First-principles data

A Ga atom (with a share of the trapped electrons; neighbours O at 1.90, 1.90 and 2.05 Å; nearest metal Ga at 2.55 Å; 1.69 Å from the defect) at an O vacancy (charge 0; the missing O was bonded to 3 Ga; nearest metals Ga at 1.5 Å, Ga at 1.7 Å, Ga at 2.9 Å, Ga at 3.0 Å and Zn at 3.5 Å) in amorphous Ga-Zn mixed oxide with a molar Ga-to-Zn ratio of 5:1 was studied in LAK ΔSCF on r2SCAN geometries (remark: not checked against measurements; a learned potential made the glass), where its Ga 2p core-level binding energy shift relative to the Ga average in the defect-free film equals -0.52 eV.
Within LAK ΔSCF on r2SCAN geometries, a Ga atom (with a share of the trapped electrons; neighbours O at 1.91, 1.93 and 1.95 Å; nearest metal Ga at 2.45 Å; 1.14 Å from the defect) at an O vacancy with one H 2.5 Å away (charge -1; as H on metal; the missing O was bonded to 3 Ga; the metals nearest to the vacant site are Ga at 1.1 Å, Ga at 1.6 Å, Ga at 2.5 Å, Ga at 3.1 Å and Ga at 3.4 Å) in a-Ga$_{2}$O$_{3}$ (remark: not checked against measurements; a learned potential made the glass; metals trap two of the electrons; without the cell's charged background, about 0.2 eV higher per unit of positive charge) is found to have a Ga 2p core-level binding energy shift relative to the Ga average in the defect-free film of -0.08 eV.